DFT results

r²SCAN run on YCu₅Si₃ (space group Cmcm, orthorhombic) finished: magnetization M = 0.0 μB per atom
r2SCAN+rVV10 run on CeThSi (space group I4/mmm) finished: magnetization M = 0.0 μB per atom
r²SCAN run on ilmenite sodium antimonate finished: magnetization M = 0.0 μB per atom
r2SCAN+rVV10 run on Sr₂Bi₂S₅ (space group P3̄m1, trigonal) finished: magnetization M = 0.0 μB per atom
r²SCAN run on HfCuGe (space group Pnma, orthorhombic) finished: magnetization M = 0.0 μB per atom
HSE06 run on SrGd₂O₄ (space group Pnma, orthorhombic) finished: magnetization M = 0.0 μB per atom
r²SCAN run on DyFeSi (space group P4/nmm, tetragonal) (remark: 4f moments left out) finished: magnetization M = 0.0 μB per atom; vs measured: saturation moment per atom = 1.73 μB (PbFCl type)
r²SCAN run on LiBa₄Sb₃O₁₂ (space group Im3̄m, cubic) finished: magnetization M = 0.0 μB per atom
r2SCAN+U run on Na₂CoGaO₄ (space group R3̄m, rhombohedral) finished: magnetization M = 0.0 μB per atom
r2SCAN+rVV10 run on RaCaNi (space group P2₁/m, monoclinic) (remark: the magnetic order is undecided) finished: magnetization M = 0.0 μB per atom
r2SCANh run on MgBe₁₅Si₁₆As₁₆P₁₆ (space group P1, triclinic) finished: magnetization M = 0.0 μB per atom
r²SCAN run on CaHfIr (space group P4/nmm, tetragonal) finished: magnetization M = 0.0 μB per atom
r²SCAN run on La₃Ga₅HfO₁₄ (space group P321, trigonal) finished: magnetization M = 0.0 μB per atom
r²SCAN run on SrSc₄Pt₅ (space group P4/mmm, tetragonal) finished: magnetization M = 0.0 μB per atom
r2SCAN+D4 run on Bi₂AsS₂ (space group P1̄, triclinic) finished: magnetization M = 0.0 μB per atom
HSE06+D3 run on AgHg₂GaSe₄ (space group I4̄2m, tetragonal) finished: magnetization M = 0.0 μB per atom
HSE06 run on Cu₃Ni₄SnV₁₆O₄₈ (space group C2, monoclinic) (remark: the magnetic order is undecided) finished: magnetization M = 0.1 μB per atom
r2SCAN+rVV10 run on La₄SnTe₃ (space group Pm3̄m, cubic) finished: magnetization M = 0.0 μB per atom
r²SCAN run on La₃Pt₄Al₄ (space group Immm, orthorhombic) finished: magnetization M = 0.0 μB per atom
r2SCAN+rVV10 run on MgCd₄Te₅ (space group I4̄, tetragonal) finished: magnetization M = 0.0 μB per atom
r2SCAN+rVV10 run on MgHgCd₂Te₄ (space group I4̄, tetragonal) finished: magnetization M = 0.0 μB per atom
r2SCAN+rVV10 run on Ba3Zn2In3 (space group Cmcm) finished: magnetization M = 0.0 μB per atom
r²SCAN run on La4Rh3Au (space group Pmm2) finished: magnetization M = 0.0 μB per atom
r2SCAN+rVV10 run on Er₂NBr₂ (space group P3̄m1, trigonal) (remark: 4f moments left out) finished: magnetization M = 0.0 μB per atom
r²SCAN run on silver titanate (space group C2/c, monoclinic) finished: magnetization M = 0.0 μB per atom
r²SCAN run on Sc₃As₂ (space group Pnma, orthorhombic) (remark: the magnetic order is undecided) finished: magnetization M = 0.2 μB per atom
r²SCAN run on Y166 (space group P6/mmm, hexagonal) (remark: the magnetic order is undecided) finished: magnetization M = 1.6 μB per atom
r²SCAN run on Sr3Ta4O12 (space group Im-3) finished: magnetization M = 0.0 μB per atom
r2SCAN+rVV10 run on Lu₂IrAg (space group Fm3̄m, cubic) finished: magnetization M = 0.0 μB per atom
r²SCAN run on Pb₁₆AuTi₁₅O₄₈ (space group I4mm, tetragonal) (remark: the magnetic order is undecided) finished: magnetization M = 0.0 μB per atom
r²SCAN run on Dy₅Zn₃ (space group P4/mmm, tetragonal) (remark: 4f moments left out; the magnetic order is undecided) finished: magnetization M = 0.2 μB per atom
r2SCAN+rVV10 run on CdGa₄P₄S (space group R3m, rhombohedral) finished: magnetization M = 0.0 μB per atom